Calculations on Heusler MnPd2In ((001)-plane biaxial strain: +1.5%, cell clamped out of plane) with DFT-r2SCAN yield a lowest optical phonon at the zone centre (negative if imaginary) of 99.32 cm⁻¹.

With DFT-PBEsol, we obtain for Au3VTe4 (space group P-43m, #215) an elastic constant C44 of 13.61 GPa, a Poisson's ratio (Hill average) of 0.288, a longitudinal speed of sound in a polycrystal of 2.406 km/s, a transverse speed of sound in a polycrystal of 1.312 km/s and an elastic Debye temperature of 141.3 K.

With RS-DDH, we obtain for Mg3PCl3 (space group Pm) a computed smallest direct gap of 3.996 eV.

With r2SCAN0, we obtain for NaAgZnS2 (space group P3m1, #156) a computed band gap of 1.71 eV.

Calculations on Pt2PdGa (space group Fmmm, #69) with r2SCAN+SOC yield a formation energy of -0.46 eV per atom.

Calculations on Co2FePb (space group Fm-3m) with DFT-PBEsol yield a volume of 13.6 Å³ per atom.

Calculations on Na3TaSe3S (space group Cm) with PET-OMAD-S (machine-learned potential) yield a volume of 30.7 Å³ per atom.

Calculations on B5Bi2As2Sb (space group R3m, #160) ((0001) plane strained biaxially by +2%) with DFT-r2SCAN (remark: without LO-TO splitting) yield a highest zone-center phonon of 653 cm⁻¹.

Calculations on Zn2Ga2O5 (space group R3m, #160) ((10-10) plane strained biaxially by +3%) with MACE-MPA-0 (machine-learned potential) yield an energy relative to the unstrained cell of 11.97 meV/atom and a mean in-plane stress, positive in tension of 5.545 GPa.

With mBEEF, we obtain for ScAgGa (space group P-6m2, #187) (ε_[1-100] = +0.75%, uniaxial) a computed band gap of 0.00 eV.

With BLYP, we obtain for NaHg2GaS4 (space group I-42m, #121) a volume of 27.1 Å³ per atom.

Calculations on Sc4Zr2Al2ON (space group I4/mmm, #139) with DFT-r2SCAN yield a density of states within about 0.2 eV of the Fermi level of 0.650 states/eV per atom, a shear modulus (Hill average) of 71.77 GPa, a Young's modulus (Hill average) of 180.4 GPa, an elastic constant C11 of 235.9 GPa, an elastic constant C12 of 60.16 GPa and an elastic constant C13 of 75.86 GPa.